Simulation summary

- O vacancy near the o-Hf0.5Zr0.5O2(100)/a-SiO2 interface, depth in a-SiO2 = 1.9 Å, relative to interface 1: TASK (remark: one site in one model; a metastable level in HSE06; the defect moves or rebonds away from this site; a nearby site is lower; a lower state of another sort isn't counted; the same calculation in HSE06 missed its lab check) transition level above valence band of orthorhombic Hf0.5Zr0.5O2 (+2/+1) 3.76 eV
- O vacancy near the o-Hf0.5Zr0.5O2(100)/a-Al2O3 interface, depth in a-Al2O3 = 0.0 Å, relative to interface 1: r2SCAN meta-GGA (remark: one site in one model; a lower structure may be missing; the same calculation in HSE06 missed its lab check) transition level above valence band of orthorhombic Hf0.5Zr0.5O2 (+2/+1) 3.41 eV